monoclinic Hf4PtS10 (C2/m, #12), two-dimensional (2D) nanosheet, 2L | LDA | ionization potential (IP): 6.41 eV